Formula & Space group & System & Functional & Remark & Result \\
\hline
otherwise H-covered Si(110) & - & band of the Si-H stretch of SiH bonded to three Si (2 modes per cell) beside the reacting site before the step Ge2H6(g) → GeH3* + GeH3* (at two bonded surface atoms (bare Ge and bare Ge)), 1.3 nm² cell & r2SCAN+rVV10 & - & harmonic wavenumber (intensity-weighted mean) 2141 cm-1; anharmonic wavenumber (Morse estimate) 2061 cm-1; harmonic wavenumber with D in place of H 1539 cm-1 \\
NH$_{2}$/NH-terminated β-Si$_{3}$N$_{4}$(0001) (6.0 NH$_{2}$ nm⁻², 6.0 NH nm⁻²) & - & band of the symmetric N-H stretch of weakly hydrogen-bonded NH2 bonded to Si (one mode per cell) at the reacting site before the step N-H* + B2H6 → N-B2H5* + H2, supercell cross-section 1.5 nm² & DFT-PBEsol & such values missed their lab check in r2SCAN+rVV10 & harmonic wavenumber 3367 cm-1 \\
4H-silicon carbide & P6$_{3}$mc, No. 186 & P$_{\mathrm{Si}}$–Vac$_{\mathrm{Si}}$ complex, 4H polytype, charge -2, C1 but nearly Cs symmetry, local vibrational mode: the 3rd highest of 3 found about its light atoms, mostly of atoms other than the defect's P, in a phonon gap & HSE06 at r2SCAN's lattice & its lab check passed, but had no case like this & harmonic wavenumber 711 cm-1 \\
α-cristobalite SiO$_{2}$(101) surface with 4.9 single silanol groups per nm² & - & band of the antisymmetric C-H stretch of CH3 bonded to C (4 modes per cell) at the reacting site after the step O-H* + Hf(MeCp)2Me(OMe) → O-Hf(MeCp)2Me* + MeOH, supercell cross-section 1.6 nm² & DFT-PBEsol & such values missed their lab check in r2SCAN+rVV10; the product may have lower forms & harmonic wavenumber (intensity-weighted mean) 3025 cm-1 \\
amorphous HfO2 with 6.7 OH per nm² & - & band of the rock of CH3 bonded to Si (the highest in wavenumber of 3 such; 3 modes per cell) at the reacting site after the step O-H* + SiMe3(NMe2) → O-SiMe3* + HNMe2, 1.2 nm² cell & DFT-PBEsol & such values missed their lab check in r2SCAN+rVV10; one small patch, and a learned potential made the glass; the product may have lower forms & harmonic wavenumber (intensity-weighted mean) 819 cm-1 \\
hydroxylated anatase TiO2(001), with 4.7 terminal OH per nm² & - & band of the Ti-O stretch of OH bonded to Ti (the lower in wavenumber of 2 such; 3 modes per cell), 1.3 nm² cell & DFT-PBEsol & such values missed their lab check in r2SCAN+rVV10; the real surface's full reconstruction is left out & harmonic wavenumber (intensity-weighted mean) 632 cm-1 \\
HfSiO4 & I41/amd & F on O's site next to P on Si's site, charge -4, C1 symmetry, local vibrational mode: the 3rd highest of 3, mostly of atoms other than the defect's P and F, in a phonon gap & HSE06 at r2SCAN's lattice & its lab check passed, but had no case like this; may lie within the host's longitudinal optical band & harmonic wavenumber 705 cm-1 \\
(2×1)-reconstructed Si$_{0.5}$Ge$_{0.5}$(100) surface with each dimer atom capped by a single H & - & band of the antisymmetric deformation of CH3 bonded to C (mixed with the scissor of CH2 bonded to C and N; antisymmetric deformation of CH3 bonded to N; 8 modes per cell) at the reacting site after the step Si-H* + Hf(NEtMe)4 → Si-Hf(NEtMe)3* + HNEtMe, supercell cross-section 1.2 nm² & r2SCAN+rVV10 & one random arrangement of the alloy; the product may have lower forms & harmonic wavenumber (intensity-weighted mean) 1478 cm-1; harmonic wavenumber with D in place of H 1064 cm-1 \\
amorphous InGaZnO$_{4}$ surface with 6.9 OH groups per nm² & - & band of the bend of OH bonded to Ga and In (mixed with the bend of OH bonded to two Zn; the 3rd highest in wavenumber of 4 such; one mode per cell) at the reacting site before the step O-H* + MoO2Cl2 → O-MoO2Cl* + HCl, supercell cross-section 1.2 nm² & rev-vdW-DF2 & such values missed their lab check in r2SCAN+rVV10; one small patch, and a learned potential made the glass & harmonic wavenumber 797 cm-1 \\
Ir(111) with fcc-site O at one-quarter-monolayer coverage in a (2×2) arrangement & - & band of the Ru-C stretch of CH bonded to two C and Ru (mixed with the skeletal bend at C bonded to three C and Ru; skeletal bend at CH bonded to two C and Ru; 5 modes per cell) at the reacting site after the step Ru(EtCp)2 → C14H17Ru* + H* (Ru(EtCp)2 dissociates at a C-H bond of an ethyl's CH3), supercell cross-section 1.0 nm² & r2SCAN+rVV10 & such values missed their lab check in r2SCAN+rVV10; the product may have lower forms & harmonic wavenumber (intensity-weighted mean) 402 cm-1; harmonic wavenumber with D in place of H 376 cm-1 \\
zinc-blende AlAs & F-43m & C on As's site next to a vacancy of As, charge +2, Cs symmetry, local vibrational mode: the 8th highest of 8, mostly of atoms other than the defect's C, in a phonon gap & DFT-r2SCAN & its lab check passed, but had no case like this; the structure may be metastable in r2SCAN & harmonic wavenumber 260 cm-1; harmonic wavenumber (¹³C in place of ¹²C at the defect's C) 259 cm-1 \\
W(110) with no preadsorbed species & - & band of the rock of CH2 bonded to C and Ru (mixed with the rock of CH3 bonded to C; twist of CH2 bonded to C and Ru; the lower in wavenumber of 2 such; one mode per cell) at the reacting site after the step Ru(dmbd)(CO)3 → Ru(dmbd)(CO)2* + CO* (dmbd = 2,3-dimethylbutadiene), supercell cross-section 1.1 nm² & r2SCAN+rVV10 & such values missed their lab check in r2SCAN+rVV10; the product may have lower forms & harmonic wavenumber 993 cm-1; harmonic wavenumber with D in place of H 763 cm-1 \\